Task: estimate the PBEsol on HSE06 geometries result for Ge on C's site next to a vacancy of C in C (Fd-3m) (charge 0, spin 1, about D3d symmetry, nucleus: C with 4 C at 1.53 to 1.56 Å, 1.53 Å from the atom with the most spin, mean of 6 alike).
Answer: isotropic ¹³C hyperfine coupling constant -3.13 MHz, dipolar ¹³C hyperfine coupling constant T (A∥ = a_iso + 2T) 0.47 MHz and local spin population from Voronoi analysis 0.002 electrons

Q: What does r²SCAN+rVV10//rev-vdW-DF2 give for AlCl2F(ads) → AlCl2(ads) + F(ads) on Al-terminated Ni2Al3(10-11) (remark: the same calculation in rev-vdW-DF2 missed its lab check)?
A: The Ea from the adsorbed reactant is 0.71 eV and the TS energy vs. gas-phase reactant is -2.03 eV.

Task: estimate the HSE06 on r²SCAN geometries result for a Zn atom (bonded to 4 O; 3.70 Å from the defect) at interstitial H (charge -1; as a hydroxyl; nearest metals Zn at 2.5 Å, Zn at 2.5 Å, Zn at 2.6 Å, Zn at 2.7 Å and In at 2.9 Å) in indium zinc oxide (amorphous, 1 In per 5 Zn) (remark: such values missed their lab check; a learned potential made the glass; it may ionize in a larger cell; metals trap two of the electrons, and in HSE06 such forms are almost never as stable as charge +1; includes a lasting rearrangement of the glass).
Answer: nuclear quadrupole coupling constant C_Q of ⁶⁷Zn -24.0 MHz

Task: estimate the rev-vdW-DF2 result for an ordered monolayer of the phosphonic acid C6H6F9O3P (R-PO(OH)2 → RPO3H* + H*, R = 1H,1H,2H,2H-perfluorohexyl, H* on a surface anion) on bare rutile TiO2(110) (2.09 molecules per nm², 2 per cell) (remark: this kind of calculation missed its lab check; sensitive to the slab's thickness; such changes were mostly too negative).
Answer: change in work function after coating, taken as the vacuum-level step with band bending neglected 0.00 eV

Task: estimate the r²SCAN-D4/SMD//B3LYP-D4 result for the aqueous cleavage of the Ge-O bond of Ge(OH)F2-OSiH3 (a cluster model of SiGe's oxide) by water (3 further explicit waters, in pure water, associative path) (remark: this method missed its lab check).
Answer: largest free energy barrier at 25 °C measured from the reactants or any preceding on- or off-pathway minimum 32.6 kJ mol⁻¹ and log10 of the per-bond transition state theory rate in s⁻¹ at 25 °C in pure H2O 7.1

Task: estimate the hybrid DFT (HSE06) result for the V_{N}–Mg_{Ga} pair in wurtzite GaN (P63mc, No. 186) (N↑ − N↓ equivalent to 0 μB at q = +2 and 1 μB at q = +1) (remark: one charge is never the lowest (negative U)).
Answer: generalised configuration coordinate offset ΔQ between the +2 and +1 charge states 3.78 amu^½ Å and maximum displacement of any atom between the q = +2 and q = +1 geometries 0.25 Å

Task: estimate the rev-vdW-DF2//r²SCAN+rVV10 result for HBr on fluorinated hexagonal La2O3(0001) exposing 15.0 F per 100 Å² (0.83 intact molecules per nm²) (remark: not checked against measurements; one of several forms of this termination; the surface is metastable, as it has a lower form; at best metastable, as a reacted form is lower in r2SCAN+rVV10).
Answer: adsorption energy, negative when adsorption is favourable -0.32 eV

Task: estimate the ωB97M-V//r²SCAN+rVV10 result for the reaction O-Sb(NMe2)2* + H2S → O-Sb(NMe2)(SH)* + HNMe2 (co-reactant's ligand exchange; following O-H* + Sb(NMe2)3 → O-Sb(NMe2)2* + HNMe2; the grafted Sb is bonded to one O of the surface) on hydroxylated α-cristobalite SiO2(101) with 4.9 single silanols per nm² (1.63 nm² supercell) (remark: not checked against measurements).
Answer: pre-reaction adsorption energy, negative when bound -0.39 eV, ΔE_rxn from the separated reactants to the separated products -0.38 eV, product-complex energy relative to the separated reactants (products adsorbed, not yet desorbed) -0.76 eV and desorption energy of the gas-phase product 0.39 eV

Q: What does r²SCAN+rVV10 with HSE06 band edges give for In on Al's site in Al2SbAs (P-4m2) (an ordered alloy, with the pure elements as reservoirs) (remark: not checked against measurements)?
A: The defect formation energy at mid-gap is 0.33 eV and the stable charge state q at midgap EF is 0.00 e.

Task: estimate the r²SCAN on r²SCAN+rVV10 geometries result for one Ar atom in a-MgSiO3 (at one cell's bottleneck, in a ring of 5 Mg, 2 Si and 7 O atoms, centred 1.27 Å from the nearest atom of the undisturbed glass, closest contact Ar to O 2.48 Å) (remark: not checked against measurements; a learned potential made the glass; bonds of the glass change).
Answer: energy barrier for permeation from the gas phase to the highest saddle point on the most favourable path through the glass 3.00 eV and activation energy for diffusion, from the most stable site to the top of the easiest path through the glass 2.80 eV

Q: What does DFT (PBEsol) give for the band of the antisymmetric N-H stretch of hydrogen-bonded NH2 bonded to Si (one mode per cell) at the reacting site after the step N-H* + Ru(EtCp)(dmpd) → N-Ru(EtCp)* + Hdmpd (dmpd = 2,4-dimethylpentadienyl) on β-Si3N4(0001) with 6.0 NH2/nm² and 6.0 NH/nm² (1.5 nm² surface cell) (remark: not checked against measurements; the product may have lower forms)?
A: The IR intensity per cell with the field normal to the surface is 30 km/mol.

Q: What does RPBE//rev-vdW-DF2 give for the reaction MoCp2Cl2* → Mo(cyclo[CCHCHCHCH])CpCl2* + H* on Mo(110) precovered with 9.1 CO per nm² (supercell area of 1.75 nm²) (remark: it binds differently on the clean surface)?
A: The change in apparent activation energy relative to the clean surface, both measured from the gas phase is 2.73 eV.

Task: estimate the HSE06 on r²SCAN geometries result for an O atom (bonded to 1 In and 2 Ga; 2.92 Å from the defect) at an O vacancy holding one H (charge +1; as H on metal; the missing O was bonded to 1 In and 2 Ga; nearest metals Ga at 1.9 Å, Ga at 1.9 Å, In at 2.4 Å, In at 3.4 Å and Ga at 3.5 Å) in indium gallium oxide (amorphous, 1 In per 1 Ga) (remark: such values missed their lab check; a learned potential made the glass).
Answer: ¹⁷O QCC (C_Q) 5.47 MHz

Q: What does harmonic transition-state theory on RPBE//rev-vdW-DF2 give for the reaction Sc(Me-amd)3* → Sc(CH3NC(CH3)NCH2)(Me-amd)2* + H* on Sc/Si-terminated ScSi(010) (axes c < a < b) (Me-amd: N,N'-dimethylacetamidinate)?
A: The decadic logarithm of the forward rate coefficient in s⁻¹ at 200 °C is 3.2, the decadic logarithm of the forward rate coefficient in s⁻¹ at 300 °C is 5.0, the decadic logarithm of the forward rate coefficient in s⁻¹ at 400 °C is 6.3, the base-10 logarithm of the per-site reverse rate constant in s⁻¹ at 300 °C and unit coverages is 3.6 and the log10 of the probability of reaction per surface impingement from the gas at 300 °C is -11.2.

Q: What does PBEsol on r²SCAN+rVV10 geometries give for the 6-cation-layer rutile (P42/mnm) GeO2(101) slab in vacuum (2×1 surface unit cell, area 46 Å², HF adsorbed on both sides, 2 on each) (remark: not checked against measurements; sensitive to the arrangement of H)?
A: The unsigned vacuum potential jump ΔV_vac between opposite faces is 0.00 eV.

Task: estimate the dielectric-dependent range-separated hybrid r²SCAN result for Au adatom on a freestanding BiOCl monolayer.
Answer: most stable charge state for EF at midgap 1 e, q_max (stable charge states) 1 e and q_min (stable charge states) -1 e